Simulation summary

Compound & Space group & Case & Functional & Remark & Result \\
\hline
tetragonal Tl2HgSiTe4 & I-42m & (001)-oriented surface, 14.0 Å film & GGA-PBEsol & - & calculated electronic band gap 0.00 eV \\
trigonal Nb6Mn3O11 & P-3m1 & V_O^0 center (next to 4 Nb), 40-atom cell & HSE & not the ground state & calculated maximum gap around the Fermi energy 0.550 eV; calculated energy separation between the highest filled and lowest empty states 0.550 eV; total magnetic moment per cell 30 μB; highest spin moment of any atom 4.398 μB \\
TaOI2 & - & isolated sheet & GGA-PBEsol & - & ionization potential 4.99 eV \\
Th2S2SeH2 & - & isolated sheet & HSE & - & calculated maximum gap around the Fermi energy 3.659 eV; calculated energy separation between the highest filled and lowest empty states 3.659 eV \\
rhombohedral ordered PbS0.5Te0.5 & R3m & (11-20)-oriented surface, 6.4 Å film & HSE & - & electron affinity 3.27 eV \\
hexagonal MnAl5 & P6_322 & (10-10)-oriented surface, 4.1 Å film & GGA-PBEsol & - & average DOS within approximately ±0.2 eV of the Fermi level 0.618 states/eV per atom; spin polarization near the Fermi level -34.81 %; highest spin moment of any atom 2.418 μB \\
monoclinic TaW2SnS8 & Cm & - & r2SCAN+SOC & - & average DOS within approximately ±0.4 eV of the Fermi level 0.256 states/eV per atom \\
hexagonal Hf2GeSb & P6_3/mmc & Bi_Ge center, 1 in 8 & HSE & - & average DOS within approximately ±0.4 eV of the Fermi level 0.381 states/eV per atom \\
Fe7Rh & Im-3m & neutral Fe vacancy (next to 8 Fe), 32-atom cell & r²SCAN & - & average outward displacement of the defect's nearest neighbors -0.101 Å; maximum host-atom displacement 0.101 Å \\
orthorhombic ZrRuAl & Cmcm & (100)-oriented surface, 4.1 Å film & HSE & - & average DOS within approximately ±0.2 eV of the Fermi level 0.517 states/eV per atom \\
tetragonal BaMg6Sn2 & P4/mmm & V_Ba^0 center, 36-atom cell & TASK & doubtful & average DOS within approximately ±0.4 eV of the Fermi level 0.292 states/eV per atom \\
monoclinic Ge9Si5 & Cm & V_Ge^0 center (site 1 of 9), 42-atom cell, Si-rich & r²SCAN & - & ΔEf 3.14 eV \\
monoclinic In6N2P3As & Cm & Si_As center, 1 in 4 & GGA-PBEsol & - & substitutional energy 1.53 eV \\
orthorhombic CuTiZrS4 & Imma & V_Cu^0 center, 28-atom cell, from the pure elements & HSE & doubtful: it includes the strain energy of another functional's geometry & ΔEf 0.15 eV \\
hexagonal Ta2Ni3Zn & P6_3/mmc & (10-10)-oriented surface, 12.6 Å film & r²SCAN & - & work function 4.42 eV \\
Pt2Al3 & P-3m1 & W substituting for Pt, 1 in 18 & r²SCAN & - & substitutional energy 4.79 eV \\
monoclinic CaLu2Po4 & P2/m & - & r²SCAN & - & unit-cell parameter a 7.600 Å; b 4.439 Å; cell parameter along the c axis 7.860 Å \\
tetragonal Mn2NiGe & P4/mmm & Mn_Ge^0 center, 32-atom cell & r²SCAN & - & average DOS within approximately ±0.4 eV of the Fermi level 0.620 states/eV per atom; spin polarization near the Fermi level -23.74 %; total magnetic moment per cell 65.71 μB; highest spin moment of any atom 3.805 μB \\
monoclinic Mg2Pb3S3Se2 & Cm & V_S^0 center (site 1 of 3), 30-atom cell, from the pure elements & HSE & doubtful: it includes the strain energy of another functional's geometry & ΔEf 2.71 eV \\
Cu3SbSe4 & I-42m & Sc substituting for Sb, 1 in 4 & r2SCAN+D3(BJ)-ATM & - & substitutional energy -3.43 eV \\
Ti2InN & P63/mmc & Pd substituting for In, 1 in 8 & r²SCAN & - & average DOS within approximately ±0.4 eV of the Fermi level 0.493 states/eV per atom \\
tetragonal IrAl2O6 & P4_2/mnm & Hg_Al center, 1 in 8 & r²SCAN & - & average DOS within approximately ±0.4 eV of the Fermi level 0.422 states/eV per atom \\
tetragonal In4Sb3Se & I-42m & In_Se^0 center, 32-atom cell, from the pure elements & LDA & doubtful: it includes the strain energy of another functional's geometry & ΔEf 0.51 eV \\
monoclinic Pd3InSn & C2/m & (100)-oriented surface, 14.6 Å film & SevenNet-0 (machine-learned potential) & - & surface formation energy 0.71 J m⁻² \\
tetragonal Hf2RuZn & P4/mmm & - & rMS-RPBEl & - & average DOS within approximately ±0.2 eV of the Fermi level 0.350 states/eV per atom \\
monoclinic Mn2Sn3O8 & C2/m & (110)-oriented surface, 10.5 Å film & GGA-PBEsol & - & work function 5.14 eV \\
monoclinic Na3Li2SbO5 & Cm & - & HSE & - & V/N 12.1 Å³ per atom \\
triclinic CaHBr2 & P-1 & I_Br center (site 2 of 2), 1 in 16 & HSE & - & substitutional energy 0.59 eV \\
orthorhombic thallium nickelate & Pnma & (100)-oriented surface, 5.3 Å film & r²SCAN & - & highest spin moment of any atom 0.854 μB \\
tetragonal La3Ti2N6 & I4/mmm & (101)-oriented surface, 11.6 Å film & HISS & doubtful: it includes the strain energy of another functional's geometry & surface formation energy 1.32 J m⁻² \\
monoclinic Zr5N5O2 & C2/m & V_Zr^0 center (next to 5 N and 1 O), 36-atom cell, from the pure elements & SevenNet-0 (machine-learned potential) & - & ΔEf 5.05 eV \\
rhombohedral Ti3Ag3S8 & R-3m & Ti_Ag^0 center (4-fold site), 28-atom cell & GAM & - & average DOS within approximately ±0.4 eV of the Fermi level 0.503 states/eV per atom \\